First-principles data

* NbV [Pm-3m]: DFT-r2SCAN absorption cross section per unit volume of a small sphere in water from 400 to 700 nm 11 μm²/μm³, absorption cross section per unit volume of a small sphere in water from 700 to 1350 nm 4.9 μm²/μm³
* BaCaGa [C2/m]: DFT-r2SCAN principal component of the electric field gradient at the barium site -8.38 ×10²¹ V/m², quadrupole asymmetry parameter for barium 0.62, Ba quadrupolar coupling constant CQ (absolute value) 47.8 MHz, highest zero-field quadrupole resonance frequency of the Ba nuclei 25.4 MHz, principal component of the electric field gradient at the calcium site 1.35 ×10²¹ V/m², quadrupole asymmetry parameter for calcium 0.24
* La2Ir2In [C2/c]: DFT-r2SCAN theoretical electronic band gap Eg with SOC included 0.00 eV
* Ag3ReBr6Cl2 [C2/m]: r²SCAN+rVV10 DOS at EF 0.38 per eV per atom
* FrRbVSe3 [C2/m]: DFT-HSE06 theoretical minimum direct energy gap 2.32 eV, theoretical electronic band gap Eg with SOC included 2.27 eV
* CoCuSb [P4/nmm]: DFT-r2SCAN color coordinate L* 73, colour parameter a* 1, CIELAB b* -5, chroma in the CIE L*a*b* colour space 5
* Pt2Ge5 [C2/c]: DFT-r2SCAN Fermi-level DOS including spin-orbit effects 0.21 per eV per atom
* Ca2TeO5 [C2/c]: DFT-r2SCAN first-order pressure coefficient of the electronic gap 50.4 meV/GPa, theoretical bandgap volume deformation potential αV -6.04 eV, theoretical rate of change of the minimum vertical gap with the natural logarithm of volume -6.38 eV, bulk modulus 120 GPa